First-principles data

1. Li2SrGeSe4 (I-42m): HSE06+D3 net magnetization 0.00 Bohr magnetons per atom
2. Ni₃PdGe₄ (102̄) (P2₁/m, No. 11), non-spin-polarized: r²SCAN workfunction 4.92 eV
3. 6R-CaGe2 (R-3m), (10-17) surface: r2SCAN+rVV10 specific surface energy 0.87 J/m2
4. Zn₁₆TaNb₇N₂₄ (Pm, No. 6): r2SCANh calculated electronic band gap 3.08 eV
5. Hf5Se4 (I4/m), (210) surface: r²SCAN workfunction 3.39 eV
6. ThRu₃B₂ (P6/mmm, No. 191): r²SCAN ρ_calc 11.42 g cm⁻³, formation energy ΔEcp relative to the most competing phases 18 meV per atom, cohesive energy per atom 6.75 eV atom⁻¹, DOS at the Fermi level 0.64 per eV per atom
7. Zr6CN2 (P-31m): r²SCAN (remark: the magnetic order is undecided) net magnetization 0.23 Bohr magnetons per atom
8. ZnInGaS₄ (I4̄, No. 82): r²SCAN bulk modulus B 44 GPa
9. GdNi3AlB (P6/mmm), (11-22) surface: r²SCAN specific surface energy 1.68 J/m2
10. Ca₂PN₃ (Cmce, No. 64): DD-r2SCANH calculated electronic band gap 4.62 eV
11. α-Ta5Si3 (I4/mcm), (411) surface: r²SCAN workfunction 4.13 eV
12. TmCuS₂ (Pnma, No. 62): r²SCAN electronic part of the relative permittivity at the r²SCAN level 7.08
13. KSi₃As₃ (010) (Pbam, No. 55): r²SCAN ionization energy 4.11 eV
14. Ca₂V₃O₈ (111) (C2/m, No. 12): r2SCAN+rVV10 specific surface energy 1.01 J/m2
15. GeSi₇O₁₆ (P3₁21, No. 152): HSE06 calculated electronic band gap 7.30 eV
16. Eu₂MgGa₃ (Cm, No. 8): HSE06 (remark: the magnetic order is undecided) highest magnetic moment on any atom 6.97 μ_B, net magnetization 0.00 T, energy of the lowest non-ferromagnetic order relative to the ferromagnetic state -7 meV per magnetic atom